a (100)-oriented NiPdGe surface in P4/nmm, No. 129 (7.2 Å thick film) was studied in DFT (PBEsol), where its work function Φ equals 4.71 eV.